Simulation summary

When Pd2AuZn (P4/mmm) is calculated with HSE06 hybrid DFT, the D(E) averaged from about 0.4 eV below to about 0.4 eV above E_F is 0.197 states/eV per atom.
We ran WC on a TaAlSi(0001) slab (P3_212) (6.7 Å film) and found that its D(E) averaged from about 0.2 eV below to about 0.2 eV above E_F is 0.696 states/eV per atom.
When a Co_Nb center in NbAu2 (P6/mmm) (1 in 9) is calculated with DFT (PBEsol) (remark: doubtful), the net spin magnetic moment per cell is 2.142 μB.
When a neutral Nb_Mo center in NbWMoS6 (P3m1) (36-atom cell) is calculated with r2SCAN+D3(BJ), the D(E) averaged from about 0.4 eV below to about 0.4 eV above E_F is 0.336 states/eV per atom.
When a (100) film of SrCu2As2 (about 11 Å thick (on the ordered crystal's own axes), with Pd for the outermost Cu) is calculated with HSE06 hybrid DFT, the D(E) averaged from about 0.2 eV below to about 0.2 eV above E_F is 0.303 states/eV per atom.
We ran PBEsol+D3 on a S_Se center (next to 1 Bi and 2 Sb) in Bi3Sb3Se2Te7 (Cm) (1 in 6) and found that its computed maximum bandgap in the neighbourhood of the Fermi energy is 0.454 eV and its computed occupied-unoccupied gap is 0.454 eV.
We ran r2SCAN+D3(BJ) on a sheet of BiSbSeTe2 (R-3m) (1 layer) and found that its m_h* (harmonic average over directions) is 0.301 m_e.
When the (100) surface of ZrIrCu (Cmcm) (4.2 Å film) is calculated with DFT (PBEsol), the computed E_gap is 0.00 eV.